Simulation summary

Calculations on indium incorporated on the silicon sublattice in Ti₂SiGe [Pmmm] (substitution level 1/8) with LDA yield a density of states within about 0.4 eV of the Fermi level of 0.647 states/eV per atom.

Calculations on a 2D sheet of CdCl₂ [R3̄m] (3 ML) with LAK yield an electron affinity of 3.89 eV.

Calculations on Ni₂GeSi [Pmc2₁] with PET-OMat-S (machine-learned potential) yield a bulk modulus of 148 GPa.

Calculations on a (110)-oriented surface of stishovite (SiO₂) (11.8 Å slab) with LDA yield an electron affinity of 4.46 eV. In experiments on SiO2 (amorphous), the electron affinity is 0.9 eV (300 K, approximate).